Q: What does r²SCAN give for Al$_{4}$CO$_{4}$ in Cmc2$_{1}$, no. 36 (calculated at 600 K)?
A: The lattice thermal conductivity is 19 W m-1 K-1, the k$_{L}$ (no isotope scattering) is 19 W m-1 K-1, the κ$_{L}$ at 100 nm grain size is 11 W m-1 K-1, the phonon thermal diffusivity is 6.7 mm²/s, the C$_{V}$ per unit volume is 2.92 MJ/(m³ K) and the C$_{v}$-weighted anharmonic phonon linewidth as % of frequency is 0.99.

Task: estimate the r²SCAN result for YbAgO2 in R-3m (at 600 K).
Answer: single-grain lattice thermal conductivity κ$_{l}$ (a axis, 100 nm grain) 4.0 W m-1 K-1, intragrain lattice thermal conductivity along b for a grain size of 100 nm 4.0 W m-1 K-1 and κ$_{L}$ along c in a single 100 nm grain 4.4 W m-1 K-1

Task: estimate the r²SCAN result for AlCaH$_{5}$ in P2$_{1}$/c, no. 14.
Answer: Frohlich constant for electrons 1.56, conduction-band polaron binding energy 179 meV, polaron-renormalized electron effective mass 1.1 m0, hole–LO-phonon Fröhlich coupling α$_{h}$ 1.66, binding energy of the hole polaron 190 meV and hole-polaron mass m$_{pol}$ 1.2 m0

Task: estimate the r²SCAN result for LBO (B$_{3}$LiO$_{5}$) in Pna2$_{1}$, no. 33 (calculated at 600 K).
Answer: frequency ω at which the normalized cumulative κ$_{L}$ of 100 nm grains reaches 50% 94 cm^-1 and frequency ω at which the normalized cumulative κ$_{L}$ of 100 nm grains reaches 90% 611 cm^-1